Ni_W in WSi2(112) (tetragonal, Si-terminated, site depth 1.2 Å) / r2SCAN+rVV10 on rescaled rev-vdW-DF2 geometries (remark: the same calculation in rev-vdW-DF2 missed its lab check on pure metals) / substitution energy (Ni taken from ferromagnetic solid Ni, W returned to solid W): 0.91 eV / segregation energy (from the like site 5.1 Å deep, negative if this site is favored): -0.67 eV
Ge in place of one Ni atom 2.1 Å below the Al/Ni-terminated NiAl(110) surface / r2SCAN+rVV10 on rescaled rev-vdW-DF2 geometries (remark: the same calculation in rev-vdW-DF2 missed its lab check on pure metals; metastable, as a structure with a displaced host atom lies lower) / substitution energy (Ge taken from solid Ge, Ni returned to ferromagnetic solid Ni): 1.98 eV / segregation energy (from the like site 4.2 Å deep, negative if this site is favored): -0.60 eV
substitutional Hf at a site 3.7 Å below the Cu(110) surface / BEEF-vdW on rescaled rev-vdW-DF2 geometries (remark: the same calculation in rev-vdW-DF2 missed its lab check on pure metals) / substitution energy (Hf taken from solid Hf, Cu returned to solid Cu): 0.36 eV
O in place of one Ti atom 0.4 Å below the Si/Ti-terminated TiSi(210) surface, axes b < c < a, O relaxes off the site / BEEF-vdW on rescaled rev-vdW-DF2 geometries (remark: the same calculation in rev-vdW-DF2 missed its lab check on pure metals; metastable, as the impurity lies over 1 eV lower away from the site) / substitution energy (O taken from gaseous H2O minus H2, Ti returned to solid Ti): 1.86 eV / segregation energy (from the like site 5.1 Å deep, negative if this site is favored): -1.64 eV
B substituted for one Ta atom 3.3 Å beneath the N-terminated (10-11) surface of ε-TaN, B relaxes off the site / RPBE on rescaled rev-vdW-DF2 geometries (remark: the same calculation in rev-vdW-DF2 missed its lab check on pure metals) / substitution energy (B taken from gaseous BH3 minus 3/2 H2, Ta returned to solid Ta): 2.68 eV
one Ru solute atom at a substitutional site 1.7 Å under the FM Ni(100) surface / BEEF-vdW on rescaled rev-vdW-DF2 geometries (remark: the same calculation in rev-vdW-DF2 missed its lab check on pure metals) / substitution energy (Ru taken from solid Ru, Ni returned to ferromagnetic solid Ni): 0.39 eV / segregation energy (from the like site 5.2 Å deep, negative if this site is favored): -0.05 eV
arsenic incorporated at one Si lattice site 6.1 Å beneath the CoSi2(111) surface (Si-terminated) / BEEF-vdW on rescaled rev-vdW-DF2 geometries (remark: the same calculation in rev-vdW-DF2 missed its lab check on pure metals; the thin clean slab is slightly more stable with its upper planes slid) / substitution energy (As taken from gaseous AsH3 minus 3/2 H2, Si returned to solid Si): 0.11 eV
P in place of one Mo atom 5.0 Å below the Si-terminated tetragonal MoSi2(112) surface / BEEF-vdW on rescaled rev-vdW-DF2 geometries (remark: the same calculation in rev-vdW-DF2 missed its lab check on pure metals) / substitution energy (P taken from gaseous PH3 minus 3/2 H2, Mo returned to solid Mo): 4.46 eV
substitutional B at a site 2.2 Å below the W(110) surface, B relaxes off the site / BEEF-vdW on rescaled rev-vdW-DF2 geometries (remark: the same calculation in rev-vdW-DF2 missed its lab check on pure metals) / substitution energy (B taken from gaseous BH3 minus 3/2 H2, W returned to solid W): 1.70 eV / segregation energy (from the like site 4.4 Å deep, negative if this site is favored): -0.07 eV
substitutional Al at a site 4.4 Å below the Ru(10-11) surface / rev-vdW-DF2 (remark: this method missed its lab check on pure metals) / substitution energy (Al taken from solid Al, Ru returned to solid Ru): -0.62 eV
chlorine incorporated at one Sc lattice site 2.6 Å beneath the ScSi(010) surface (Sc-terminated), axes c < a < b, Cl relaxes off the site / r2SCAN+rVV10 on rescaled rev-vdW-DF2 geometries (remark: the same calculation in rev-vdW-DF2 missed its lab check on pure metals; run without spin, though it may be magnetic; a whole plane shifted sideways, so it may depend on the slab's size) / substitution energy (Cl taken from gaseous HCl minus ½ H2, Sc returned to solid Sc): 3.84 eV
substitutional Ru at a site 2.2 Å below the Nb(110) surface / r2SCAN+rVV10 on rescaled rev-vdW-DF2 geometries (remark: the same calculation in rev-vdW-DF2 missed its lab check on pure metals) / substitution energy (Ru taken from solid Ru, Nb returned to solid Nb): -0.83 eV / segregation energy (from the like site 4.6 Å deep, negative if this site is favored): 0.38 eV
substitutional W at a site 4.5 Å below the Ti(0001) surface / BEEF-vdW on rescaled rev-vdW-DF2 geometries (remark: the same calculation in rev-vdW-DF2 missed its lab check on pure metals; magnetic, but relaxed without spin) / substitution energy (W taken from solid W, Ti returned to solid Ti): 0.69 eV
Ti_Ni substitutional defect 3.8 Å beneath the Ni-terminated (100) surface of δ-Ni2Si, axes b < a < c / RPBE on rescaled rev-vdW-DF2 geometries (remark: the same calculation in rev-vdW-DF2 missed its lab check on pure metals; the clean slab may be magnetic) / substitution energy (Ti taken from solid Ti, Ni returned to ferromagnetic solid Ni): 0.59 eV
substitutional Mo at a site 4.6 Å below the Ta(110) surface / BEEF-vdW on rescaled rev-vdW-DF2 geometries (remark: the same calculation in rev-vdW-DF2 missed its lab check on pure metals) / substitution energy (Mo taken from solid Mo, Ta returned to solid Ta): -0.38 eV
Si-terminated TaSi2(10-12) with one Ta atom 0.8 Å below the surface replaced by Cl, Cl relaxes off the site / rev-vdW-DF2 (remark: this method missed its lab check on pure metals; metastable, as the impurity lies over 1 eV lower away from the site) / substitution energy (Cl taken from gaseous HCl minus ½ H2, Ta returned to solid Ta): 1.76 eV / segregation energy (from the like site 4.2 Å deep, negative if this site is favored): -3.54 eV
Ni_Al in CoAl(110) (Al/Co-terminated, site depth 4.1 Å) / RPBE on rescaled rev-vdW-DF2 geometries (remark: the same calculation in rev-vdW-DF2 missed its lab check on pure metals) / substitution energy (Ni taken from ferromagnetic solid Ni, Al returned to solid Al): 1.71 eV
O in place of one Si atom in the top plane of the Si/Ti-terminated C54-TiSi2(131) surface, axes a < b < c, O relaxes off the site / BEEF-vdW on rescaled rev-vdW-DF2 geometries (remark: the same calculation in rev-vdW-DF2 missed its lab check on pure metals) / substitution energy (O taken from gaseous H2O minus H2, Si returned to solid Si): -1.32 eV / segregation energy (from the like site 4.6 Å deep, negative if this site is favored): -3.30 eV
Si-terminated ZrSi2(021) with one Zr atom 4.6 Å below the surface replaced by Cu, axes c < a < b, Cu relaxes off the site / BEEF-vdW on rescaled rev-vdW-DF2 geometries (remark: the same calculation in rev-vdW-DF2 missed its lab check on pure metals) / substitution energy (Cu taken from solid Cu, Zr returned to solid Zr): 3.92 eV
Rh on W's site in amorphous W4N, mean over sites / PBEsol on r2SCAN geometries (remark: not checked against measurements; a learned potential made the glass) / substitution energy (against bulk Rh and bulk W): -0.29 eV
As in place of one Ru atom 4.2 Å below the Al/Ru-terminated RuAl(110) surface / RPBE on rescaled rev-vdW-DF2 geometries (remark: the same calculation in rev-vdW-DF2 missed its lab check on pure metals) / substitution energy (As taken from gaseous AsH3 minus 3/2 H2, Ru returned to solid Ru): 0.95 eV
phosphorus incorporated at one Si lattice site 3.1 Å beneath the PtSi(011) surface (Si-terminated), axes b < a < c / r2SCAN+rVV10 on rescaled rev-vdW-DF2 geometries (remark: the same calculation in rev-vdW-DF2 missed its lab check on pure metals) / substitution energy (P taken from gaseous PH3 minus 3/2 H2, Si returned to solid Si): 1.02 eV / segregation energy (from the like site 5.1 Å deep, negative if this site is favored): 0.13 eV
Al at an Ta site in a-Ta36Si14N50, mean over sites / DFT-r2SCAN (remark: not checked against measurements; a learned potential made the glass; only 1 site gave a value) / substitution energy (against bulk Al and bulk Ta): -0.21 eV
germanium incorporated at one Si lattice site 3.0 Å beneath the NiSi2(111) surface (Si-terminated) / r2SCAN+rVV10 on rescaled rev-vdW-DF2 geometries (remark: the same calculation in rev-vdW-DF2 missed its lab check on pure metals) / substitution energy (Ge taken from solid Ge, Si returned to solid Si): 0.54 eV / segregation energy (from the like site 4.6 Å deep, negative if this site is favored): 0.00 eV